Computed values

At the HISS level, the (100) facet of rhenium chromium oxide ReCr2O6 in P4_2/mnm (d_slab = 9.0 Å) shows a maximum site-projected spin moment of 2.582 μ_B. According to r²SCAN, neutral Vac_Rb in Br2Cl4GeRb2 in I4/mmm (36-atom supercell, elemental reference states) has a defect formation energy of 5.56 eV. At the r²SCAN level, a substitutional vanadium impurity at the tellurium site in GeO6PbTe in P312 (1 in every 6 substituted) shows a cell parameter a of 5.092 Å, a lattice parameter c of 5.375 Å, an average nearest-neighbor distance at the 6-coordinate dopant site of 1.880 Å and a relative variation of the volume per atom of -2.294 %. At the HSE level, the Co-In-Ag-Cu compound Co2In3AgCu4 in Amm2 shows a total magnetic moment per atom of 0.37 μB per atom. According to GGA-PBEsol, the Sc-Sn-Bi compound Sc8Sn3Bi in I4mm has a formation enthalpy of -0.63 eV per atom. At the GGA-PBEsol level, neutral Mn_Ir in Hf-Mn-Ir compound HfMnIr2 in Fm-3m (32-atom host supercell) shows a DOS within ~0.4 eV of EF of 0.507 states/eV per atom, a spin polarisation in the vicinity of the Fermi level of 46.82 %, a net spin magnetization integrated over the cell of 38.36 μ_B and a maximum site-projected spin moment of 3.854 μ_B. At the MACE-MPA-0 (machine-learned potential) level, a neutral N interstitial in Ir2InO6 in P-31m (27-atom cell, from the pure elements) shows a defect formation energy of 2.24 eV. According to MS-B86bl, the (100) facet of yttrium palladium germanide Y2PdGe2 in P4/mbm (d_slab = 13.5 Å) has an electron work function of 3.05 eV. At the rev-vdW-DF2 level, Rb3LuF6 in C2/m shows an electron band mass of 0.50 m0. According to TM, Hf2S5Sn2Te3 in Cm has a DOS within ~0.4 eV of EF of 0.191 states/eV per atom. At the r²SCAN level, the (110) facet of francium iridium fluoride Fr3IrF6 in Fm-3m (d_slab = 10.2 Å) shows an electron affinity (EA) of 1.61 eV. According to HSE, neutral C_i in CGe5Si6 in Pm (24-atom supercell, elemental reference states) (remark: doubtful: it includes the strain energy of another functional's geometry) has a defect formation energy of 1.03 eV. According to GGA-PBEsol, the (101) facet of Au-Al compound Au8Al in I4/mmm (d_slab = 14.4 Å) has a surface energy γ of 1.19 J m⁻². According to r²SCAN, the Nb-Ta-Al-Mo compound Nb8Ta3AlMo4 in Pm-3m (remark: doubtful) has an alloy formation enthalpy from the Fm-3m parent compounds Nb2AlMo and Nb2TaMo of -21.70 meV/atom. At the rVV10 level, Hf2SnSe5Te in Cm shows a bulk elastic modulus of 30 GPa. According to r²SCAN, Au_Be in B3 beryllium selenide (1 in every 27 substituted) has a cell parameter a of 5.192 Å, an average nearest-neighbor distance at the 4-coordinate dopant site of 2.500 Å and a relative variation of the volume per atom of 1.711 %. According to r²SCAN, Cu_Ni in inverse spinel diiron nickel tetraoxide in Imma (1 in every 4 substituted) (remark: doubtful) has a cell parameter a of 5.898 Å, a cell length b of 5.927 Å, a lattice parameter c of 8.446 Å, an average nearest-neighbor distance at the 6-coordinate dopant site of 2.068 Å and a relative variation of the volume per atom of 0.080 %. According to HSE, Pb3SSeTe in C2/c has an alloy formation enthalpy from the Immm parent compounds Pb3S2Te and Pb3Se2Te of 2.416 meV/atom. At the HSE level, the (001) facet of palladium gallium germanide Pd8GaGe2 in Immm (d_slab = 11.6 Å) shows a DOS within ~0.2 eV of EF of 0.303 states/eV per atom. According to HSE06+D3(BJ), N substituting for Se (site 3 of 5) in Hf3Ti2Se10 in P-3m1 (1 in 30) has a calculated widest band gap in the vicinity of the Fermi level of 0.389 eV and a calculated E_LUMO − E_HOMO of 0.000 eV. According to GGA-PBEsol, Al5AsP2Sb2 in R3m (remark: doubtful: the gap is so narrow that the bands may be inverted) has an electron band mass of 0.34 m0. According to r²SCAN, the Co-Pd-Ni compound Co2Pd2Ni in I4mm has a cell parameter a of 2.638 Å, a lattice parameter c of 17.93 Å, a mass density of 10.36 g/cc, a mean nearest-neighbour distance of 2.514 Å and a min. internuclear distance of 2.436 Å. At the GGA-PBEsol level, GeSi5C2 in P3m1 shows a cell volume per atom of 14.8 Å³ per atom. According to HISS, the (100) facet of barium rhodium palladium antimonide BaRhPdSb2 in P4/nmm (d_slab = 7.0 Å) has an electron work function of 3.74 eV.